According to GAM, TiSi (P4/mmm) (on the lattice of TiAl) (remark: doubtful) has a DOS within ~0.2 eV of E_F of 0.614 states/eV per atom.